Calculated properties

When the (321) face of Nb$_{6}$NiCu intermetallic (space group Pm$\bar{3}$) is calculated with r²SCAN, the vacuum work function is 3.8 eV.